| Formula | Space group | System | Functional | Remark | Binding energy (most stable structure identified, positive for attraction and negative for repulsion) [eV] |
|---|---|---|---|---|---|
| cubic Cu (copper) | Fm-3m | W-F pair (W on Cu's site and F on Cu's site), supercell size: 108 sites | RPBE on rescaled r2SCAN geometries | the same calculation in r2SCAN missed its lab check on indium's pairs in Cu and Ag | 0.175 |